Simulation summary

SrHf15C16 (Im-3m) by DFT-r2SCAN → density of states within about 0.4 eV of the Fermi energy 0.215 states/eV per atom
Ir4CuAl5 (P4/mmm) by DFT-HSE06 → density of states within about 0.4 eV of the Fermi energy 0.170 states/eV per atom
Ce3YRh4P4 (C2) by HISS → density of states within about 0.4 eV of the Fermi energy 0.478 states/eV per atom
HfNb2AlC2 (P63/mmc) by rVV10 → density of states within about 0.4 eV of the Fermi energy 0.307 states/eV per atom
HfRuGa5 (P4/mmm), Sc atom occupying a Hf lattice site, 1 in 4 by DFT-r2SCAN → density of states within about 0.4 eV of the Fermi energy 0.322 states/eV per atom
MgZrCo2 (Fm-3m) by DFT-r2SCAN → density of states within about 0.4 eV of the Fermi energy 0.429 states/eV per atom
Ti3Se (I-4) by DFT-HSE06 → density of states within about 0.4 eV of the Fermi energy 0.537 states/eV per atom
Sc4TeSe (P21/m), Mo substituting for Sc (11-fold site), 1 in 16 by DFT-r2SCAN → density of states within about 0.4 eV of the Fermi energy 0.856 states/eV per atom
ordered Zr0.5Ti1.5Mn (P4/mmm), Co atom occupying a Mn lattice site, 12.5% Co by MVS → density of states within about 0.4 eV of the Fermi energy 1.040 states/eV per atom
Zr2PdSi2 (P4/mbm) by DFT-PBEsol → density of states within about 0.4 eV of the Fermi energy 0.416 states/eV per atom
YIrSi3 (I4mm), Ga atom occupying a Si lattice site (5-fold site), 1 in 15 by DFT-PBEsol → density of states within about 0.4 eV of the Fermi energy 0.285 states/eV per atom
Nb2Mo2AlC3 (P63/mmc), Cd atom occupying an Al lattice site, 16.7% Cd by optB88-vdW → density of states within about 0.4 eV of the Fermi energy 0.435 states/eV per atom
La2Co2Si (R-3m), neutral La interstitial, 35-atom cell by TM → density of states within about 0.4 eV of the Fermi energy 1.042 states/eV per atom
Sr2Pt4Ga3Sn (P-4m2) by r²SCAN+SOC → density of states within about 0.4 eV of the Fermi energy 0.473 states/eV per atom
Ta3TiC3Si (Cm) by DFT-r2SCAN (remark: doubtful: this method may have relaxed the cell to another structure than the given one) → density of states within about 0.4 eV of the Fermi energy 0.296 states/eV per atom
ordered Sn0.5Ge0.5In2Te4 (C2/m) by LDA (VWN) → density of states within about 0.4 eV of the Fermi energy 0.308 states/eV per atom
Ca2Ga7Ge (P-4m2), neutral Ga vacancy (site 3 of 5), 30-atom cell by DFT-r2SCAN → density of states within about 0.4 eV of the Fermi energy 0.275 states/eV per atom
Sc4IrNiCu2 (R-3m), Fe atom occupying a Ni lattice site, 1 in 4 by DFT-PBEsol → density of states within about 0.4 eV of the Fermi energy 0.679 states/eV per atom
Zr5GeSb3 (P63/mcm) by DFT-PBEsol → density of states within about 0.4 eV of the Fermi energy 0.474 states/eV per atom
ScHfZr2N (P2/m), Bi atom occupying a Sc lattice site, 1 in 6 by DFT-r2SCAN → density of states within about 0.4 eV of the Fermi energy 0.810 states/eV per atom
MoAl12 (Im-3), Nb atom occupying a Mo lattice site, 1 in 4 by vdW-DF2 (remark: doubtful) → density of states within about 0.4 eV of the Fermi energy 0.369 states/eV per atom
Pd2Ge (P31m), Bi substituting for Pd (11-fold site), 1 in 18 by optB88-vdW → density of states within about 0.4 eV of the Fermi energy 0.254 states/eV per atom
MgRhZn (I4mm), Sn atom occupying a Zn lattice site, 1 in 9 by HSEsol → density of states within about 0.4 eV of the Fermi energy 0.214 states/eV per atom
Ni5GaAs (P4/mmm) by DFT-PBEsol → density of states within about 0.4 eV of the Fermi energy 0.448 states/eV per atom
Ti5Ge2Sb (I4/mcm), neutral Ti interstitial, 32-atom cell by r²SCAN+D3(BJ)-ATM → density of states within about 0.4 eV of the Fermi energy 0.834 states/eV per atom
Sr2Rh4InAs3 (P-4m2) by vdW-DF → density of states within about 0.4 eV of the Fermi energy 0.603 states/eV per atom
Ba2CaMg3 (P4/mmm), La atom occupying a Ca lattice site, 1 in 4 by HISS → density of states within about 0.4 eV of the Fermi energy 0.782 states/eV per atom
MgGa2 (I4/mmm), Zn atom occupying a Mg lattice site, 1 in 9 by HSE12 → density of states within about 0.4 eV of the Fermi energy 0.331 states/eV per atom
NiAl3 (Pnma), Fe substituting for Al (3-fold site), 1 in 24 by DFT-HSE06 → density of states within about 0.4 eV of the Fermi energy 0.256 states/eV per atom, spin polarization near the Fermi level -1.41 %, total spin moment per cell 2.91 Bohr magnetons, highest spin magnetic moment among all atomic sites 3.024 Bohr magnetons
VSnS3Te (P3m1), neutral vanadium vacancy, 24-atom cell by r²SCAN+D3(BJ) → density of states within about 0.4 eV of the Fermi energy 0.282 states/eV per atom, spin polarization near the Fermi level 58.33 %, total spin moment per cell 2.487 Bohr magnetons, highest spin magnetic moment among all atomic sites 1.123 Bohr magnetons
Cu2In3 (P-3m1), Sn atom occupying an In lattice site (11-fold site), 1 in 18 by N12 → density of states within about 0.4 eV of the Fermi energy 0.338 states/eV per atom
SrCuP (P-6m2) by vdW-DF2 → density of states within about 0.4 eV of the Fermi energy 0.199 states/eV per atom